Computed values

Within LDA, Ba₃Sc₄O₉ (R3̄, no. 148) is found to have a calculated smallest direct gap of 3.536 eV.

CaNiF₆ (R3̄, no. 148) ([11̄00] axis strained uniaxially by +4.5%) was studied in HSE06, where its calculated band gap equals 4.31 eV.

LaSc3O6 (R-3) was studied in LDA, where its mean electron mass equals 1.55 m_e.

Within rVV10, ordered VSe₁.₂₅S₀.₇₅ (Cm, no. 8) is found to have a density of states within about 0.4 eV of the Fermi level of 0.641 states/eV per atom, a spin polarisation near the Fermi level of 17.71 %, a shear modulus (Hill average) of 18.74 GPa, a Young's modulus (Hill average) of 48.04 GPa, a highest zone-centre vibration of the computed cell of 365.4 cm⁻¹ and a largest spin moment on one atom of 0.828 μB.

Within TM, PbZn₃S₄ (P4̄3m, no. 215) is found to have a mean electron mass of 0.36 m_e.

Ca2MoO5 (C2) was studied in HSE06, where its calculated smallest direct gap equals 4.574 eV.

Sr₂SnPbBr₈ (C2/m, no. 12) was studied in r2SCAN (remark: doubtful: it includes the strain energy of another functional's geometry), where its energy of formation equals -1.78 eV/atom.

Within r2SCAN, Al₆As₅N (P31m, no. 157) is found to have a bulk modulus of 89 GPa.